r²SCAN run on low-density amorphous InGaZnO4 (4.75 g/cm³), O atom (bonded to 2 Ga and 1 Zn; 2.78 Å from the defect) at an O vacancy holding one H (charge +1; as H on metal; the missing O was bonded to 1 In, 2 Ga and 1 Zn; nearest metals Ga at 1.9 Å, Ga at 2.2 Å, In at 2.3 Å, Zn at 2.5 Å and Ga at 3.0 Å) (remark: such values missed their lab check; a learned potential made the glass) finished: quadrupole coupling C_Q of ¹⁷O = 5.74 MHz, field-gradient asymmetry η = 0.44
LAK on r2SCAN geometries run on a-InGaZnO (In:Ga:Zn = 1:1:2), O atom (bonded to 1 In and 3 Zn at 1.92 to 2.31 Å), non-defective cell, melt-quench realization 3 (remark: such values missed their lab check; a learned potential made the glass) finished: quadrupole coupling C_Q of ¹⁷O = -1.11 MHz
HSE06 on r2SCAN geometries run on amorphous In-Ga-Zn oxide (In:Ga:Zn = 3:2:1), O atom (bonded to 3 In; 3.96 Å from the defect) at interstitial H (charge +1; as a hydroxyl; nearest metals In at 2.5 Å, In at 2.7 Å, In at 2.7 Å, In at 2.9 Å and Ga at 2.9 Å) (remark: such values missed their lab check; a learned potential made the glass) finished: quadrupole coupling C_Q of ¹⁷O = 3.97 MHz
HSE06 on r2SCAN geometries run on amorphous In-Ga-Zn oxide (In:Ga:Zn = 10:1:1), O atom (bonded to 3 In and 1 Zn; 2.90 Å from the defect) at interstitial H (charge +1; as a hydroxyl; nearest metals Zn at 2.2 Å, In at 2.6 Å, In at 2.7 Å, In at 2.8 Å and In at 2.9 Å) (remark: such values missed their lab check; a learned potential made the glass; the sign means little, as η is near 1) finished: quadrupole coupling C_Q of ¹⁷O = -0.95 MHz
LAK on r2SCAN geometries run on amorphous InZnO_x (In/Zn = 1/2), O atom (bonded to 4 In; 3.31 Å from the defect) at interstitial H (charge -1; as H on metal; nearest metals Zn at 1.6 Å, In at 2.3 Å, In at 2.5 Å, Zn at 2.8 Å and In at 3.1 Å) (remark: such values missed their lab check; a learned potential made the glass; the structure isn't a minimum in HSE06; usually not the lowest form at this charge; includes a lasting rearrangement of the glass) finished: quadrupole coupling C_Q of ¹⁷O = 3.66 MHz
LAK on r2SCAN geometries run on a-InGaZnO (In:Ga:Zn = 1:1:4), O atom (bonded to 1 Ga and 3 Zn at 1.88 to 2.33 Å), non-defective cell, melt-quench realization 1 (remark: such values missed their lab check; a learned potential made the glass) finished: quadrupole coupling C_Q of ¹⁷O = 2.54 MHz
HSE06 on r2SCAN geometries run on amorphous InZnO_x (In/Zn = 1/3), O atom (of a hydroxyl; neighbours Zn at 1.97 Å (which has 4 O), Zn at 1.99 Å (5 O), Zn at 2.02 Å (3 O); H at 1.014 Å; 1.01 Å from the defect) at interstitial H (charge -1; as a hydroxyl; nearest metals Zn at 2.2 Å, Zn at 2.3 Å, Zn at 2.4 Å, Zn at 2.6 Å and In at 2.8 Å) (remark: such values missed their lab check; a learned potential made the glass; it may ionize in a larger cell; metals trap two of the electrons, and in HSE06 such forms are almost never as stable as charge +1) finished: quadrupole coupling C_Q of ¹⁷O = -3.19 MHz, field-gradient asymmetry η = 0.66
r²SCAN run on amorphous In-Ga-Zn oxide (In:Ga:Zn = 4:2:3), O atom (bonded to 2 In and 2 Ga; 3.08 Å from the defect) at an O vacancy holding one H (charge -1; as H on metal; the missing O was bonded to 1 In, 1 Ga and 1 Zn; nearest metals Zn at 1.8 Å, In at 1.8 Å, In at 2.8 Å, In at 2.9 Å and Ga at 3.1 Å) (remark: such values missed their lab check; a learned potential made the glass; metals trap two of the electrons, and in HSE06 such forms are almost never as stable as charge +1; the sign means little, as η is near 1) finished: quadrupole coupling C_Q of ¹⁷O = 1.86 MHz, field-gradient asymmetry η = 0.96
HSE06 on r2SCAN geometries run on amorphous In-Ga-Zn oxide (In:Ga:Zn = 3:1:1), O atom (bonded to 4 In and 1 Zn at 2.24 to 2.38 Å), defect-free, quenched sample 3 (remark: such values missed their lab check; a learned potential made the glass) finished: quadrupole coupling C_Q of ¹⁷O = -3.06 MHz
LAK on r2SCAN geometries run on amorphous GaZnO_x (Ga/Zn = 1/5), O atom (bonded to 1 Ga and 3 Zn; 3.56 Å from the defect) at an O vacancy (charge 0; the missing O was bonded to 4 Zn; nearest metals Zn at 1.6 Å, Zn at 1.7 Å, Zn at 1.7 Å, Zn at 1.9 Å and Zn at 3.7 Å) (remark: such values missed their lab check; a learned potential made the glass) finished: quadrupole coupling C_Q of ¹⁷O = -2.88 MHz
LAK on r2SCAN geometries run on amorphous In-Ga-Zn oxide (In:Ga:Zn = 1:3:2), O atom (bonded to 2 Ga and 1 Zn; 3.89 Å from the defect) at an O vacancy holding one H (charge +1; as H on metal; the missing O was bonded to 2 Ga and 1 Zn; nearest metals Ga at 2.0 Å, Ga at 2.0 Å, Zn at 2.9 Å, Ga at 3.2 Å and Ga at 3.3 Å) (remark: such values missed their lab check; a learned potential made the glass) finished: quadrupole coupling C_Q of ¹⁷O = 3.66 MHz
LAK on r2SCAN geometries run on amorphous Ga2O3, O atom (bonded to 3 Ga; 3.90 Å from the defect) at interstitial H (charge -1; as a hydroxyl; nearest metals Ga at 2.4 Å, Ga at 2.4 Å, Ga at 2.8 Å, Ga at 3.2 Å and Ga at 3.4 Å) (remark: such values missed their lab check; a learned potential made the glass; metals trap two of the electrons, and in HSE06 such forms are almost never as stable as charge +1; includes a lasting rearrangement of the glass) finished: quadrupole coupling C_Q of ¹⁷O = 4.73 MHz
LAK on r2SCAN geometries run on amorphous In-Ga-Zn oxide (In:Ga:Zn = 4:1:1), O atom (bonded to 2 In and 2 Zn; 3.85 Å from the defect) at interstitial H (charge -1; as a hydroxyl; nearest metals Ga at 2.3 Å, In at 2.4 Å, In at 2.6 Å, Zn at 2.7 Å and In at 2.7 Å) (remark: such values missed their lab check; a learned potential made the glass; metals trap two of the electrons, and in HSE06 such forms are almost never as stable as charge +1) finished: quadrupole coupling C_Q of ¹⁷O = 1.73 MHz
r²SCAN run on a-InGaZnO (In:Ga:Zn = 2:1:2), O atom (bonded to 2 In, 1 Ga and 1 Zn at 1.82 to 2.40 Å), non-defective cell, melt-quench realization 1 (remark: such values missed their lab check; a learned potential made the glass) finished: quadrupole coupling C_Q of ¹⁷O = 3.36 MHz, field-gradient asymmetry η = 0.53
r²SCAN run on amorphous InZnO_x (In/Zn = 1/1), O atom (bonded to 3 In and 1 Zn at 2.06 to 2.27 Å), non-defective cell, melt-quench realization 3 (remark: such values missed their lab check; a learned potential made the glass) finished: quadrupole coupling C_Q of ¹⁷O = -1.92 MHz, field-gradient asymmetry η = 0.37
HSE06 on r2SCAN geometries run on amorphous InGaO_x (In/Ga = 1/2), O atom (bonded to 2 In and 1 Ga at 1.84 to 2.21 Å) (the higher in coupling of 2 such), non-defective cell, melt-quench realization 2 (remark: such values missed their lab check; a learned potential made the glass) finished: quadrupole coupling C_Q of ¹⁷O = 5.30 MHz
HSE06 on r2SCAN geometries run on amorphous GaZnO_x (Ga/Zn = 1/1), O atom (bonded to 2 Ga and 1 Zn; 3.77 Å from the defect) at interstitial H (charge -1; as H on metal; nearest metals Zn at 1.7 Å, Zn at 1.8 Å, Ga at 2.5 Å, Zn at 3.1 Å and Ga at 3.3 Å) (remark: such values missed their lab check; a learned potential made the glass; usually not the lowest form at this charge) finished: quadrupole coupling C_Q of ¹⁷O = 5.69 MHz
LAK on r2SCAN geometries run on a-InGaZnO (In:Ga:Zn = 3:1:2), O atom (bonded to 3 In and 1 Zn; 3.42 Å from the defect) at an O vacancy (charge 0; the missing O was bonded to 2 In, 1 Ga and 1 Zn; nearest metals In at 1.5 Å, In at 1.7 Å, Ga at 2.3 Å, Zn at 2.9 Å and Ga at 3.4 Å) (remark: such values missed their lab check; a learned potential made the glass; includes a lasting rearrangement of the glass; the sign means little, as η is near 1) finished: quadrupole coupling C_Q of ¹⁷O = -1.69 MHz
HSE06 on r2SCAN geometries run on amorphous InGaO_x (In/Ga = 3/1), O atom (bonded to 3 In and 1 Ga; 2.88 Å from the defect) at interstitial H (charge -1; as H on metal; nearest metals In at 1.8 Å, In at 1.9 Å, Ga at 2.8 Å, Ga at 3.2 Å and In at 3.5 Å) (remark: such values missed their lab check; a learned potential made the glass; usually not the lowest form at this charge; the sign means little, as η is near 1) finished: quadrupole coupling C_Q of ¹⁷O = 2.47 MHz
r²SCAN run on a-InGaZnO (In:Ga:Zn = 5:1:3), O atom (bonded to 2 In, 1 Ga and 1 Zn; 3.95 Å from the defect) at interstitial H (charge -1; as H on metal; nearest metals In at 1.9 Å, In at 1.9 Å, In at 2.5 Å, In at 2.8 Å and Zn at 3.3 Å) (remark: such values missed their lab check; a learned potential made the glass; usually not the lowest form at this charge) finished: quadrupole coupling C_Q of ¹⁷O = -2.73 MHz, field-gradient asymmetry η = 0.64
HSE06 on r2SCAN geometries run on a-InGaZnO (In:Ga:Zn = 1:3:6), O atom (bonded to 1 Ga and 2 Zn; to 1 Ga and 3 Zn without the defect; 2.36 Å from the defect) at an O vacancy holding one H (charge -1; as H on metal; the missing O was bonded to 1 Ga and 3 Zn; nearest metals Ga at 1.7 Å, Zn at 2.0 Å, Zn at 2.7 Å, Zn at 3.1 Å and Zn at 3.2 Å) (remark: such values missed their lab check; a learned potential made the glass; it may ionize in a larger cell; metals trap two of the electrons, and in HSE06 such forms are almost never as stable as charge +1) finished: quadrupole coupling C_Q of ¹⁷O = 5.16 MHz
r²SCAN run on a-InGaZnO (In:Ga:Zn = 1:2:1), O atom (bonded to 1 Ga and 3 Zn; 2.86 Å from the defect) at an O vacancy (charge +2; the missing O was bonded to 1 In, 1 Ga and 1 Zn; nearest metals Zn at 2.1 Å, Ga at 2.7 Å, In at 2.9 Å, Zn at 3.4 Å and Ga at 3.5 Å) (remark: such values missed their lab check; a learned potential made the glass; includes a lasting rearrangement of the glass; the sign means little, as η is near 1) finished: quadrupole coupling C_Q of ¹⁷O = -0.87 MHz, field-gradient asymmetry η = 1
r2SCAN with semicore states run on amorphous In-Ga oxide (In:Ga = 1:1), O atom (bonded to 1 In and 2 Ga at 1.81 to 2.19 Å), defect-free, quenched sample 3 (remark: such values missed their lab check; a learned potential made the glass) finished: quadrupole coupling C_Q of ¹⁷O = 5.18 MHz
r²SCAN run on amorphous In-Ga-Zn oxide (In:Ga:Zn = 2:2:1), O atom (bonded to 2 In and 1 Ga; 2.54 Å from the defect) at interstitial H (charge -1; as H on metal; nearest metals In at 1.8 Å, In at 2.1 Å, Ga at 3.3 Å, Zn at 3.4 Å and In at 3.6 Å) (remark: such values missed their lab check; a learned potential made the glass; usually not the lowest form at this charge) finished: quadrupole coupling C_Q of ¹⁷O = 5.29 MHz, field-gradient asymmetry η = 0.10